Calculated properties

compound; symmetry; system; theory; remark; result
cubic hafnium nitride; Fm-3m, cubic; under uniaxial tension along [111], all other stress components relaxed; r2SCAN meta-GGA; past the first instability in r2SCAN; dilatation at 50% applied strain in tension 36.5 %
hexagonal cobalt; P6_3/mmc, hexagonal; fully relaxed (10-10)[0001] shear deformation; DFT (PBEsol); -; "ΔV/V0 at shear strain γ = 1.4% 0.0 %; ΔV/V0 at shear strain γ = 3.5% 0.1 %; ΔV/V0 at shear strain γ = 7% 0.3 %; ΔV/V0 at shear strain γ = 8.8% 0.4 %; ΔV/V0 at shear strain γ = 9.7% 0.5 %; ΔV/V0 at shear strain γ = 10.5% 0.6 %"
tetragonal vanadium trialuminide; I4/mmm, tetragonal; D0₂₂, (001)[110] shear, other stress components relaxed; r2SCAN meta-GGA; "run without spin, though a magnetic state lies lower at the highest stress; past the first instability in r2SCAN"; "ΔV/V0 at shear strain γ = 21% 3.9 %; ΔV/V0 at shear strain γ = 24.5% 5.1 %; ΔV/V0 at shear strain γ = 28% 6.4 %"
cubic scandium trialuminide; Pm-3m, cubic; L1₂ structure, uniaxial deformation normal to (100) with the transverse lattice parameters held fixed; r2SCAN meta-GGA; past the first instability in r2SCAN; "dilatation at 33% applied strain in tension 33.0 %; dilatation at 36% applied strain in tension 36.0 %"
NbAl3; I4/mmm; D022 structure, in hydrostatic tension; r2SCAN meta-GGA; -; "volumetric strain at 0.8% mean normal strain 2.4 %; volumetric strain at 2% mean normal strain 6.1 %; volumetric strain at 4% mean normal strain 12.5 %; volumetric strain at 6% mean normal strain 19.1 %; volumetric strain at 8% mean normal strain 26.0 %; volumetric strain at 10% mean normal strain 33.1 %"
indium phosphide; F-43m, cubic; ordered alloy formed by replacing 1 out of every 8 In atoms with Ge, electrically neutral F-43m cell of In7GeP8, shear loading along [11-2] on (111), fully relaxed apart from the imposed shear; r2SCAN meta-GGA; -; "ΔV/V0 at shear strain γ = 1.4% 0.0 %; ΔV/V0 at shear strain γ = 3.5% -0.1 %; ΔV/V0 at shear strain γ = 7% -0.2 %; ΔV/V0 at shear strain γ = 10.5% -0.6 %; ΔV/V0 at shear strain γ = 14% -1.1 %; ΔV/V0 at shear strain γ = 17.5% -1.7 %"
Ti5Si3; P63/mcm; Mn5Si3-type structure, in shear on (01-10) along [0001], other stresses relaxed; r2SCAN meta-GGA; -; "ΔV/V0 at shear strain γ = 21% 2.2 %; ΔV/V0 at shear strain γ = 22.8% 2.5 %; ΔV/V0 at shear strain γ = 24.5% 2.9 %; ΔV/V0 at shear strain γ = 25.4% 3.0 %; ΔV/V0 at shear strain γ = 26.2% 3.2 %; ΔV/V0 at shear strain γ = 28% 3.5 %"
tetragonal titanium trialuminide; I4/mmm, tetragonal; D0₂₂, (001)[010] shear, other stress components relaxed; r2SCAN meta-GGA; -; "ΔV/V0 at shear strain γ = 21% 3.9 %; ΔV/V0 at shear strain γ = 22.8% 4.4 %; ΔV/V0 at shear strain γ = 23.6% 4.6 %; ΔV/V0 at shear strain γ = 24.1% 4.7 %"